Computed values

Compound	Case	Method	Remark	+4/+2 CTL referenced to the VBM of amorphous In2O3 [eV]	+2/0 CTL referenced to the VBM of amorphous In2O3 [eV]
an O vacancy with added S near the interface of amorphous HfO2 on amorphous In2O3	2.0 Å into the amorphous HfO2 from interface 1	TASK	one site in one model; includes a wider rearrangement of the stack; the same calculation in HSE06 missed its lab check	1.09	1.98